Simulation summary

The Sr_Hf–Ti_Hf complex in baddeleyite-type HfO2 (in the q = -2 charge state) was studied in r²SCAN (remark: such values missed their lab check), where its initial-state O 1s core-level binding energy shift relative to the pristine crystal for an atom 0.9 Å from the defect center equals -0.20 eV, its initial-state O 1s core-level binding energy shift relative to the pristine crystal for an atom 2.2 Å from the defect center equals -0.09 eV, its initial-state O 1s core-level binding energy shift relative to the pristine crystal for an atom 2.4 Å from the defect center equals 0.02 eV, its initial-state O 1s core-level binding energy shift relative to the pristine crystal for an atom 2.6 Å from the defect center equals -0.76 eV, its O 1s binding energy shift from the defect-free crystal in the initial-state approximation, for one atom 3.1 Å from the defect centre (lower value of 2 site types at this distance) equals -0.65 eV and its initial-state O 1s core-level binding energy shift relative to the pristine crystal for an atom 3.1 Å from the defect center (higher value of 2 inequivalent site types at that distance) equals -0.37 eV.
Within r²SCAN, the Vac_O–H_i complex in hexagonal La2O3 (defect charge +1, at the O position coordinated by 6 lanthanum atoms at 2.73 Å) (remark: such values missed their lab check; the H fills the vacancy) is found to have an O 1s ΔBE (initial state, defective minus perfect crystal, 6-atom average at 3.1 Å from the defect center) of 0.17 eV, an O 1s ΔBE (initial state, defective minus perfect crystal, 3-atom average at 3.9 Å from the defect center) of 0.12 eV and an O 1s ΔBE (initial state, defective minus perfect crystal, 6-atom average at 5.1 Å from the defect center) of 0.18 eV.
The Ca_Zr–Nb_Zr complex in monoclinic O2Zr (in the q = -1 charge state) was studied in r²SCAN (remark: such values missed their lab check), where its O 1s binding energy shift from the defect-free crystal in the initial-state approximation, for one atom 3.0 Å from the defect centre (lower value of 2 site types at this distance) equals -0.44 eV, its initial-state O 1s core-level binding energy shift relative to the pristine crystal for an atom 3.0 Å from the defect center (higher value of 2 inequivalent site types at that distance) equals 0.07 eV, its initial-state O 1s core-level binding energy shift relative to the pristine crystal for an atom 3.4 Å from the defect center equals -0.62 eV, its O 1s binding energy shift from the defect-free crystal in the initial-state approximation, for one atom 3.8 Å from the defect centre (lower value of 2 site types at this distance) equals -0.55 eV, its initial-state O 1s core-level binding energy shift relative to the pristine crystal for an atom 3.8 Å from the defect center (higher value of 2 inequivalent site types at that distance) equals 0.00 eV and its initial-state O 1s core-level binding energy shift relative to the pristine crystal for an atom 4.0 Å from the defect center equals 0.09 eV.